{"formula": "monoclinic HfO2", "sg": "P21/c, no. 14", "case": "Zr_{Hf}-Mg_{Hf} pair, charge -1, spin 1/2, about C1 symmetry, nucleus: O with 3 Hf at 2.04 to 2.18 Å, 2.71 Å from the atom with the most spin", "xc": "PBEsol on HSE06 geometries", "remark": "this charge is never the stable one; the sign means little, as η is near 1", "quadrupole coupling eQVzz/h of ¹⁷O [MHz]": 1.16}